{"formula": "a-InGaZnO (In:Ga:Zn = 1:1:2)", "case": "Zn atom (neighbours O at 1.90, 1.98, 2.02 and 2.06 Å; nearest metal Zn at 3.05 Å; 2.55 Å from the defect) at interstitial H (charge +1; as a hydroxyl; nearest metals Zn at 2.5 Å, Zn at 2.6 Å, In at 2.8 Å, Zn at 2.8 Å and Zn at 2.9 Å)", "xc": "HSE06 on r²SCAN geometries", "remark": "such values missed their lab check; a learned potential made the glass; the sign means little, as η is near 1", "⁶⁷Zn NMR quadrupolar coupling parameter C_Q [MHz]": 16.3, "quadrupole asymmetry parameter η": 0.94}
{"formula": "amorphous GaZnO_x (Ga/Zn = 2/1)", "case": "Zn atom (bonded to 4 O at 1.99 to 2.04 Å), defect-free quenched configuration #1", "xc": "LAK on r²SCAN geometries", "remark": "such values missed their lab check; a learned potential made the glass", "⁶⁷Zn NMR quadrupolar coupling parameter C_Q [MHz]": -10.0}
{"formula": "reduced-density amorphous InGaZnO4 (ρ = 4.75 g cm⁻³)", "case": "Zn atom (bonded to 4 O; 3.51 Å from the defect) at interstitial H (charge -1; as H on metal; nearest metals Ga at 1.6 Å, Zn at 2.4 Å, Ga at 3.3 Å, Zn at 3.4 Å and Zn at 3.5 Å)", "xc": "r²SCAN", "remark": "such values missed their lab check; a learned potential made the glass; usually not the lowest form at this charge", "⁶⁷Zn NMR quadrupolar coupling parameter C_Q [MHz]": -19.1, "quadrupole asymmetry parameter η": 0.51}
{"formula": "a-InGaZnO (In:Ga:Zn = 5:1:6)", "case": "Zn atom (bonded to 4 O; 2.11 Å from the defect) at an O vacancy (charge 0; the missing O was bonded to 2 In and 2 Zn; nearest metals In at 1.6 Å, Zn at 1.8 Å, Zn at 2.1 Å, In at 2.3 Å and Ga at 3.7 Å)", "xc": "r²SCAN", "remark": "such values missed their lab check; a learned potential made the glass", "⁶⁷Zn NMR quadrupolar coupling parameter C_Q [MHz]": -7.3, "quadrupole asymmetry parameter η": 0.68}
{"formula": "amorphous InZnO_x (In/Zn = 1/3)", "case": "Zn atom (bonded to 4 O; 2.92 Å from the defect) at an O vacancy (charge +2; the missing O was bonded to 2 In and 1 Zn; nearest metals In at 2.3 Å, Zn at 2.3 Å, In at 2.7 Å, Zn at 2.8 Å and Zn at 2.9 Å)", "xc": "HSE06 on r²SCAN geometries", "remark": "such values missed their lab check; a learned potential made the glass", "⁶⁷Zn NMR quadrupolar coupling parameter C_Q [MHz]": -24.2}
{"formula": "a-InGaZnO (In:Ga:Zn = 1:4:1)", "case": "Zn atom (bonded to 3 O; to 4 O without the defect; 3.89 Å from the defect) at an O vacancy holding two H (charge 0; as two H on metals; the missing O was bonded to 1 In and 2 Ga; nearest metals Ga at 2.1 Å, Ga at 2.4 Å, In at 2.5 Å, Ga at 2.9 Å and Ga at 3.3 Å)", "xc": "LAK on r²SCAN geometries", "remark": "such values missed their lab check; a learned potential made the glass", "⁶⁷Zn NMR quadrupolar coupling parameter C_Q [MHz]": 41.4}
{"formula": "amorphous In-Ga-Zn oxide (In:Ga:Zn = 3:1:2)", "case": "Zn atom (neighbours O at 1.85, 1.94, 1.99 and 2.28 Å; nearest metal Zn at 2.78 Å; 2.86 Å from the defect) at an O vacancy (charge +2; the missing O was bonded to 1 In, 1 Ga and 2 Zn; nearest metals Zn at 2.6 Å, Zn at 2.9 Å, Ga at 3.1 Å, In at 3.1 Å and In at 3.4 Å)", "xc": "HSE06 on r²SCAN geometries", "remark": "such values missed their lab check; a learned potential made the glass; includes a lasting rearrangement of the glass", "⁶⁷Zn NMR quadrupolar coupling parameter C_Q [MHz]": 40.2, "quadrupole asymmetry parameter η": 0.79}
{"formula": "amorphous InZnO_x (In/Zn = 1/1)", "case": "Zn atom (bonded to 5 O at 1.93 to 2.27 Å), defect-free quenched configuration #3", "xc": "r²SCAN with semicore states", "remark": "such values missed their lab check; a learned potential made the glass", "⁶⁷Zn NMR quadrupolar coupling parameter C_Q [MHz]": -9.4}
{"formula": "a-InGaZnO (In:Ga:Zn = 2:2:1)", "case": "Zn atom (bonded to 4 O; 2.59 Å from the defect) at interstitial H (charge -1; as a hydroxyl; nearest metals Zn at 2.6 Å, In at 2.7 Å, In at 2.8 Å, In at 3.0 Å and Ga at 3.2 Å)", "xc": "LAK on r²SCAN geometries", "remark": "such values missed their lab check; a learned potential made the glass; metals trap two of the electrons, and in HSE06 such forms are almost never as stable as charge +1; includes a lasting rearrangement of the glass", "⁶⁷Zn NMR quadrupolar coupling parameter C_Q [MHz]": -27.6}
{"formula": "a-InGaZnO (In:Ga:Zn = 1:3:6)", "case": "Zn atom (bonded to 4 O at 1.89 to 2.00 Å), defect-free quenched configuration #4", "xc": "LAK on r²SCAN geometries", "remark": "such values missed their lab check; a learned potential made the glass", "⁶⁷Zn NMR quadrupolar coupling parameter C_Q [MHz]": -26.6}
{"formula": "amorphous In-Ga-Zn oxide (In:Ga:Zn = 5:1:3)", "case": "Zn atom (bonded to 4 O; 3.78 Å from the defect) at an O vacancy holding one H (charge +1; as H on metal; the missing O was bonded to 3 In and 1 Ga; nearest metals Ga at 1.8 Å, In at 2.2 Å, In at 2.3 Å, In at 2.3 Å and In at 3.4 Å)", "xc": "r²SCAN", "remark": "such values missed their lab check; a learned potential made the glass", "⁶⁷Zn NMR quadrupolar coupling parameter C_Q [MHz]": 25.2, "quadrupole asymmetry parameter η": 0.85}
{"formula": "amorphous In-Ga-Zn oxide (In:Ga:Zn = 4:2:3)", "case": "Zn atom (bonded to 4 O; 3.49 Å from the defect) at an O vacancy holding one H (charge -1; as H on metal; the missing O was bonded to 3 In; nearest metals In at 1.4 Å, In at 2.1 Å, In at 2.3 Å, Zn at 2.9 Å and Zn at 3.3 Å)", "xc": "HSE06 on r²SCAN geometries", "remark": "such values missed their lab check; a learned potential made the glass; it may ionize in a larger cell; metals trap two of the electrons, and in HSE06 such forms are almost never as stable as charge +1", "⁶⁷Zn NMR quadrupolar coupling parameter C_Q [MHz]": -31.3}